DFT results

Compound, Case, Theory, Remark, Result
interstitial C near the interface of nitrided SiO2 on 4H-SiC(11-20), "0.9 Å into the 4H-SiC from interface 2, bonded to 1 C + 2 Si at charge +2, bonded to 4 Si at charge -2", hybrid DFT (HSE06), one site in one model; a metastable level; the defect moves or rebonds away from this site; not converged with the cell's size; this method missed its lab check, "trap energy ET − EV for the -1/-2 transition, with respect to the a-SiO2 valence band 4.56 eV; Ec − E(-1/-2), amorphous SiO2 2.92 eV"
Mo((CH3)3CN)2(N(CH3)2)2* → Mo((CH3)3CN)(N(CH3)2)2* + (CH3)3CN* on Mo(110) with 5.7 CH3/nm² preadsorbed, A = 1.75 nm², harmonic transition-state theory on optB88-vdW//rev-vdW-DF2, "the same calculation in rev-vdW-DF2 missed its lab check on clean surfaces' barriers; getting through the layer probably has a higher barrier; may be too fast, as any rise to the separated fragments isn't counted", "log10 of the forward rate constant in s⁻¹ at 200 °C -2.5; log10 of the forward rate constant in s⁻¹ at 300 °C -1.0; log10 of the forward rate constant in s⁻¹ at 400 °C 0.0; log10 of the probability of reaction per impinging gas molecule at 300 °C, provided the layer does not block it -10.6"